Calculations on monoclinic CrSe5Ta in #11 with r2SCAN+rVV10 yield an exfoliation energy (E_exf) of 27.71 meV Å⁻².
Calculations on CdI2-type IrTe2 with r2SCAN+rVV10 yield an exfoliation energy (E_exf) of 47.7 meV Å⁻² and an exfoliation energy per unit area without the van der Waals term of 26.93 meV Å⁻².
Calculations on rhombohedral Bi2PbSe4 in #166 with r2SCAN+rVV10 yield an exfoliation energy (E_exf) of 18.6 meV Å⁻².
Calculations on rhombohedral Bi2Ca3Te6 in #166 with r2SCAN+rVV10 yield an exfoliation energy (E_exf) of 18.2 meV Å⁻².
With r2SCAN+D4, we obtain for beta-As2Te3 in R-3m an exfoliation energy (E_exf) of 18.4 meV Å⁻², a single-layer E_vac − E_VBM (E_vac − EF for a metal) of 4.981 eV, an areal magnetization of an isolated monolayer of 0 μB per nm², a theoretical minimum vertical gap of the isolated monolayer minus its band gap of 0.08 eV and a theoretical Eg(monolayer) − Eg(bulk) of 0.39 eV.
Calculations on tetragonal Ge2Ni11Se4 in #99 with r2SCAN+rVV10 yield an exfoliation energy (E_exf) of 30.9 meV Å⁻².
Calculations on Bi2TeS2 in R3m with r2SCAN+D3 yield an exfoliation energy (E_exf) of 21.3 meV Å⁻².
Calculations on orthorhombic HoTe3 in #63 with r2SCAN+D3 yield an exfoliation energy (E_exf) of 26.3 meV Å⁻² and an exfoliation energy per unit area without the van der Waals term of 5.51 meV Å⁻².